DFT-PBEsol run on Hf3ZrO8 (Amm2, #38), Nb_Hf (site 2 of 2), 1/6 substitution finished: lattice constant a = 3.562 Å, lattice constant b = 7.123 Å, lattice constant c = 10.22 Å, mean distance from the doped site to its 4 nearest neighbours = 2.002 Å, change in volume per atom = -0.519 %
DFT (LDA) run on ZrTaTe4 (P-3m1, #164), Sb_Ta, 1/4 substitution finished: density of states within about 0.4 eV of the Fermi level = 0.404 states/eV per atom
PET-OMat-S (machine-learned potential) run on VCrTe3 (R-3) finished: elastic constant C44 = 32.78 GPa, highest zone-centre vibration of the computed cell = 229.7 cm⁻¹, Poisson's ratio (Hill average) = 0.292, longitudinal speed of sound in a polycrystal = 3.480 km/s, transverse speed of sound in a polycrystal = 1.887 km/s, elastic Debye temperature = 215.4 K
DFT-PBE run on HgZnBiBr (P3m1), (11-20) surface, 4.7 Å film finished: ionization potential = 5.08 eV
MACE-MPA-0+D3(BJ) (machine-learned potential) run on orthorhombic SiSe2, V_Se (q = 0), 36-site supercell, μ_Si at the Si-rich limit finished: formation energy = 1.89 eV
SevenNet-l3i5 (machine-learned potential) run on rock-salt HfC (Fm-3m) finished: volume = 12.6 Å³ per atom
DFT-r2SCAN run on CdBiS2I (C2/m, #12) finished: volume = 27.5 Å³ per atom
DFT-PBEsol run on AgHF2 (R-3m), (11-20) surface, 7.4 Å film finished: electron affinity = 4.17 eV
DFT-r2SCAN run on orthorhombic tridymite (SiO2) (C222_1, #20) finished: formation energy = -3.01 eV per atom [lab value: SiO2 (trigonal, P3121): formation enthalpy = -910.86 kJ/mol (298 K)]
DFT-PBE run on HfSnO4 (C2/m) finished: volume = 14.3 Å³ per atom
DFT-PBE run on GeSi4 (Cm, #8), Al_Si (site 1 of 8), 1/24 substitution finished: calculated widest gap near the Fermi level = 0.452 eV, calculated gap between filled and empty levels = 0.000 eV [lab value: Si0.8Ge0.2 (alloy, amorphous): optical gap = 1.62 eV (film, hydrogenated (a-Si1-xGex:H), glow discharge)]
DFT-PBEsol run on Si2CN4 (Aea2, #41), N_C (q = 0), cell size N_atoms = 28 finished: net spin moment of the cell = 1 μB, largest spin moment on one atom = 0.167 μB
SevenNet-0 (machine-learned potential) run on BaCaSn2O6 (Fm-3m, #225) finished: shear modulus (Hill average) = 81.23 GPa, Young's modulus (Hill average) = 204.1 GPa, highest zone-centre vibration of the computed cell = 775.5 cm⁻¹, Poisson's ratio (Hill average) = 0.256, longitudinal speed of sound in a polycrystal = 6.418 km/s, transverse speed of sound in a polycrystal = 3.674 km/s
PBE+D4 run on AlGaSb2 (P-4m2) finished: elastic Debye temperature = 267.3 K
PET-OMat-S+D3(BJ) (machine-learned potential) run on BiSb3Te6 (Pm, #6) finished: formation energy = -0.15 eV per atom
DFT-r2SCAN run on CuGaS2 (R-3m, #166), Sn_Ga, 1/7 substitution finished: lattice constant a = 3.558 Å, lattice constant c = 17.48 Å, mean distance from the doped site to its 6 nearest neighbours = 2.624 Å, change in volume per atom = 2.312 %
PET-MAD-S 1.6+D3(BJ) (machine-learned potential) run on InAl2Ga3N6 (P1, #1) finished: volume = 11.6 Å³ per atom
DFT-PBEsol run on CrFeTe2 (P-3m1) (remark: without LO-TO splitting) finished: highest zone-center phonon frequency = 224 cm⁻¹
PET-OMat-S (machine-learned potential) run on CoNiSi4 (Pmmn, #59), Cu_Co, 1/4 substitution finished: substitution energy = 1.90 eV
SevenNet-l3i5 (machine-learned potential) run on CaCo2P2 (I4/mmm, #139), P_Co (q = 0), 25-atom supercell, referenced to the pure elements finished: formation energy = 2.08 eV
DFT-r2SCAN run on CuIn2Al3O8 (P1, #1), Hg_In (site 2 of 2), 1/4 substitution finished: density of states within about 0.4 eV of the Fermi level = 0.103 states/eV per atom, spin polarisation near the Fermi level = -95.87 %, net spin moment of the cell = 1.014 μB, largest spin moment on one atom = 0.396 μB
LDA (VWN) run on NbMoS4 (P-6m2, #187) finished: density of states within about 0.4 eV of the Fermi level = 0.362 states/eV per atom
DFT-r2SCAN run on Na3LiNb4O12 (C2, #5) finished: formation energy = -2.70 eV per atom
DFT-PBEsol run on NbMoRu2 (P4/mmm, #123), Mn_Nb, 1/8 substitution finished: density of states within about 0.4 eV of the Fermi level = 0.998 states/eV per atom